We ran r²SCAN+U on a (001)-oriented surface of monoclinic NaCr3O8 in C2/m, #12 (top layer half a plane of Na, then O) and found that its surface energy is 0.34 J/m².

We ran r²SCAN on a (10-11)-oriented surface of hexagonal Ce3AlTiS7 in P63, #173 (top layer AlS, then half a plane of S, half a plane of S and Ce, from the bulk band edges) and found that its electron affinity is 3.61 eV.

We ran r²SCAN+rVV10 on a neutral selenium vacancy in beta-germanium diselenide in P21/c, #14 (lattice site 4e, (x, y, z) = (0.33, 0.61, 0.39), at the Se-rich chemical potential) and found that its unrelaxed formation energy is 2.13 eV and its change of net moment is 0.0 μB.

We ran r²SCAN on a (110)-oriented surface of tetragonal Pd21Ge8 in I41/a, #88 (top layer Pd, then Ge) and found that its outer atoms move out from slab middle (Pd) is -0.23 Å.